intermediate in the aqueous cleavage of the Si-C bond of Si(OH)3-CH2SiH3 (a cluster model of SiC or SiCO) by OH⁻, no further explicit waters, etchant at 1 mol/L, associative path; at this point: adduct | B3LYP-D4/C-PCM | Si(central)–C(leaving) bond length 1.901 Å